DFT results

With DFT-PBE, we obtain for HfZrSi2O8 (space group I-4m2) an E_form of -3.2 eV atom⁻¹.
With DFT-PBE, we obtain for orthorhombic ordered Ge₀.₅Si₀.₅O₂ (space group Cmmm, #65) (pressure: 2 GPa) a cell volume per atom of 9 Å³ per atom.